At the PBE+D3(BJ) level, NaLiB2O4 in I-4 (remark: doubtful: the cell isn't fully relaxed) shows a volume of 8.0 Å³ per atom.